{"compound": "ScTiCo₂", "space_group": "P4/mmm", "method": "OFR2", "volume [Å³ per atom]": 13.9}
{"compound": "MoIr₇", "space_group": "P6̄m2", "method": "DFT-r2SCAN", "bulk modulus [GPa]": 368}
{"compound": "Ir₄ZnGa₃", "space_group": "P4/mmm", "method": "DFT-r2SCAN", "volume [Å³ per atom]": 13.7}
{"compound": "In₇GaSe₄S₄", "space_group": "P3m1", "system": "+3% biaxial strain in the (0001) plane, other dimensions held", "method": "GW (G0W0@r²SCAN)", "calculated smallest direct gap [eV]": 1.145}
{"compound": "MgPd5AlGa", "space_group": "I4mm", "method": "PET-OMat-S (machine-learned potential)", "elastic constant C44 [GPa]": 71.37, "Poisson's ratio (Hill average)": 0.331, "longitudinal speed of sound in a polycrystal [km/s]": 4.701, "transverse speed of sound in a polycrystal [km/s]": 2.361, "elastic Debye temperature [K]": 318.5}
{"compound": "HfTiPd2Ni2Al2", "space_group": "Pmn21", "system": "+2% biaxial strain in the (001) plane", "method": "AM05", "density of states within about 0.4 eV of the Fermi level [states/eV per atom]": 0.695}
{"compound": "LuLiSSe", "space_group": "C2/m", "method": "AM05", "remark": "doubtful: it includes the strain energy of another functional's geometry", "formation energy [eV per atom]": -1.67}
{"compound": "Ba₂PBr", "space_group": "R3̄m", "method": "PBEsol+D3(BJ)", "bulk modulus [GPa]": 39}